Q: What does ωB97X-D3(BJ) give for the bimolecular gas-phase addition step HCl + VOCl3 → V(OH)Cl4?
A: The entropy of activation at 298 K and 1 bar (singlet pathway, from separated reactants) is -143.1 J/(mol K) and the zero-point energy correction to the activation enthalpy from separated reactants (singlet pathway) is 0.8 kJ/mol.

Task: estimate the B2GP-PLYP-D3(BJ)//ωB97X-D3(BJ) result for gaseous Ir(EtCp)(C2H4) (name: (ethylcyclopentadienyl)(ethylene)iridium) (remark: not checked against measurements).
Answer: IP_vert 7.03 eV, AIE 6.67 eV, electron affinity (vertical) 0.56 eV, adiabatic electron affinity 0.79 eV and vertical electron detachment energy of the anion 1.11 eV

Task: estimate the ωB97X-D3(BJ) result for gaseous ReI2⁻ (quintet, anion of: rhenium diiodide).
Answer: rhenium–iodine distance (centre to ligand) 2.610 Å and I-Re-I bond angle 180 degrees

Q: What does r²SCAN+rVV10 give for tetrakis(dimethylamido)hafnium adsorbed on a full inhibitor layer of acetic acid (bound by AcOH + OH* → C2H3O2* + H2O; 4.1 per nm²) on a-TiO2 slab with 4.1 surface OH per nm² (supercell area of 1.46 nm²) (remark: one patch of a glass that a learned potential made)?
A: The shortest Hf–O distance between the molecule and an inhibitor (Hf in the molecule, O in the inhibitor) is 2.55 Å, the precursor Hf height above the top non-hydrogen atom of the undisturbed layer is 0.1 Å and the total Bader charge of the adsorbed molecule is 0.07 e.

Q: What does transition-state theory on rev-vdW-DF2//r²SCAN+rVV10 give for bis(2,4-dimethylpentadienyl)ruthenium adsorbed on a full inhibitor layer of bis(dimethylamino)dimethylsilane (bound by SiMe2(NMe2)2 + H* → SiC4H12N* + C2H7N; 2.1 per nm²), less one molecule per cell, on a-SiO2 slab with 4.1 surface OH per nm² (supercell area of 1.45 nm²) (remark: not checked against measurements; one patch of a glass that a learned potential made; the reference layer relaxed to a lower form; the slab has a lower form; with estimated vibrations)?
A: The base-10 logarithm of the rate constant for desorption of the intact molecule in s⁻¹ at 150 °C is 11.8.

Task: estimate the r2SCAN meta-GGA result for a Zn atom (bonded to 5 O; to 4 O without the defect; 3.35 Å from the defect) at interstitial H (charge -1; as H on metal; nearest metals In at 1.9 Å, Ga at 2.0 Å, Zn at 2.6 Å, Ga at 3.1 Å and Zn at 3.4 Å) in amorphous form of InGaZnO4 (remark: not checked against measurements; a learned potential made the glass; usually not the lowest form at this charge; without the cell's charged background, about 0.2 eV higher per unit of positive charge; with the core hole its sign may differ).
Answer: Zn 1s binding energy shift without final-state effects, relative to the Zn average in the defect-free film -0.14 eV and Zn 1s binding energy shift without final-state effects, relative to the same atom in the absence of the defect 0.15 eV

Q: What does LC-ωPBE-D3(BJ)/SMD//B3LYP-D4 give for the aqueous cleavage of the Ge-O bond of Ge(GeH3)3-OH (a cluster model of germanium) by HF2⁻ (plus 3 explicit H2O, etchant conc. 1 M, proceeding associatively) (remark: this method missed its lab check)?
A: The product-complex free energy at 25 °C, referenced to the free reactants is 12.8 kJ/mol.

Task: estimate the r2SCAN meta-GGA result for a Σ = 25 [11-2] symmetrical tilt boundary with a (534) boundary plane in b.c.c. niobium (remark: not checked against measurements; may depend on the cell's size).
Answer: work of separation 4.02 J/m²

Q: What does harmonic transition-state theory on RPBE//rev-vdW-DF2 give for the step HF* + O* → OH* + F* on the (111) facet of Cu (remark: a lower minimum lies just before the saddle)?
A: The log10 of the forward rate constant in site⁻¹ s⁻¹ at 200 °C and unit coverages is 11.7, the log10 of the forward rate constant in site⁻¹ s⁻¹ at 300 °C and unit coverages is 11.6 and the log10 of the forward rate constant in site⁻¹ s⁻¹ at 400 °C and unit coverages is 11.5.

Task: estimate the RPBE result for methanol adsorbed on clean Rh(111) (molecularly adsorbed at 1.01 per nm²).
Answer: d_min(O_ads-Rh_surf) 2.43 Å

Task: estimate the r²SCAN+rVV10 result for a Ta cluster of 3 atoms on the Si(111) surface, each top Si site bearing a single CH3 (remark: this method missed its lab check; reactions weren't searched for, so a lower one may exist).
Answer: energy difference E(surface bonds broken) − E(lowest intact form) -5.88 eV

Task: estimate the r²SCAN on r²SCAN+rVV10 geometries result for a C atom (bonded to 3 H and C; one of 2 alike) of intact adsorbed tricarbonyl(2,3-dimethylbutadiene)ruthenium on clean (0001) surface of ruthenium (adsorbate coverage of 0.99 per nm²) (remark: at best metastable, as a reacted form is lower; the hole is probably overscreened in this small cell; a charge-transfer final state, so the main line may lie higher).
Answer: Bader charge on C in the core-hole state, including the charge of the hole -1.12 e and ΔN_Bader of the adsorbate (core-hole state minus ground state, overestimates charge transfer) 0.72

Q: What does r²SCAN ΔSCF on r²SCAN+rVV10 geometries give for a surface Mo atom (bonded to 10 Mo, and to Cl of the adsorbate; level with the adsorbate-free surface's top heavy atom; one of 2 alike) beside reacted AlMe2Cl (split into C2H6Al (on Mo) and Cl (on Mo)) on clean (110) surface of molybdenum (adsorbate coverage of 0.89 per nm²) (remark: its lab check passed, but had no case like this; other products may be lower)?
A: The Mo 3d5/2 XPS peak position on a Fermi-referenced binding-energy scale calibrated with one measured line is 227.73 eV, the XPS chemical shift of Mo 3d5/2 from the substrate component is -0.16 eV, the initial-state term of ΔE_B(Mo 3d5/2) relative to the substrate line is 0.01 eV and the final-state (screening) contribution to the Mo 3d5/2 binding energy shift from the substrate line is -0.17 eV.

Task: estimate the DFT (PBEsol) result for polar orthorhombic Hf0.5Zr0.5O2 (space group 29) with cation-site La at 12.5% and compensating O vacancies on 3.12% of the O sublattice (biaxially strained (0%) (111) film, one Hf14Zr14La4O62 special quasi-random supercell, monodomain state, direction 1 the long axis and direction 3 the polar axis, with P measured from fluorite) (remark: not checked against measurements).
Answer: piezoelectric coefficient e31 -0.87 C m⁻², piezoelectric coefficient e32 -1.43 C m⁻², piezoelectric coefficient e15 0.08 C m⁻² and piezoelectric coefficient e24 0.60 C m⁻²

Task: estimate the r²SCAN-D4//ωB97X-D3(BJ) result for the gas-phase dissociation RuCpEt(CO) → RuCp(CO) + C2H5 (remark: not checked against measurements).
Answer: 0 K bond dissociation energy 2.85 eV

Q: What does r2SCAN meta-GGA give for an In atom (bonded to 5 O; 3.14 Å from the defect) at interstitial H (charge -1; as a hydroxyl; nearest metals Ga at 2.4 Å, Zn at 2.6 Å, Ga at 2.6 Å, Ga at 2.6 Å and In at 2.9 Å) in amorphous In-Ga-Zn-O (In:Ga:Zn = 2:1:1) (remark: such values missed their lab check, which had only other elements; a learned potential made the glass; the structure isn't a minimum in HSE06; metals trap two of the electrons, and in HSE06 such forms are almost never as stable as charge +1; includes a lasting rearrangement of the glass)?
A: The ¹¹⁵In quadrupolar coupling constant C_Q is -154 MHz and the asymmetry parameter η of the electric field gradient tensor is 0.51.